Computed values

| crystal | case | theory | remark | r‡(H–C) for the reacting atoms [Å] | r‡(Ru–O) for the reacting atoms [Å] | r‡(O–H) for the reacting atoms [Å] | r‡(Ru–C) for the reacting atoms [Å] |
|---|---|---|---|---|---|---|---|
| methylated amorphous SiO2 (a model of SiOCH), with 2.8 Si-CH3 and 1.4 OH per nm² | reaction O-H* + RuCpEt(CO)2 → O-Ru(C5H5)(CO)2* + C2H6 (RuCpEt(CO)2 = dicarbonyl(cyclopentadienyl)(ethyl)ruthenium) at a full inhibitor layer of acetic acid (bound by AcOH + OH* → C2H3O2* + H2O; 0.7 per nm²), 1.45 nm² cell | r²SCAN+rVV10 | one patch of a glass that a learned potential made; the slab may have a lower form | 1.23 | 2.96 | 1.56 | 2.51 |